Calculated properties

When CoPt2Zr in P4/mmm is calculated with DFT-r2SCAN, the density of states within about 0.4 eV of the Fermi level is 0.398 states/eV per atom, the spin polarisation near the Fermi level is -55.78 % and the largest spin moment on one atom is 1.343 μB.